Simulation summary

Task: estimate the DFT-r2SCAN result for tungsten monocarbide (WC) in No. 187 (WC-type structure, in tension along [0001], other stresses relaxed) (remark: past the first instability in r2SCAN).
Answer: separation of the tungsten–carbon neighbours most extended by the load at 15% applied tensile strain 2.317 angstrom, separation of the tungsten–carbon neighbours most extended by the load at 17.5% applied tensile strain 2.339 angstrom, separation of the tungsten–carbon neighbours most extended by the load at 20% applied tensile strain 2.360 angstrom, separation of the tungsten–carbon neighbours most extended by the load at 22.5% applied tensile strain 2.381 angstrom, separation of the tungsten–carbon neighbours most extended by the load at 25% applied tensile strain 2.402 angstrom and separation of the tungsten–carbon neighbours most extended by the load at 27.5% applied tensile strain 2.424 angstrom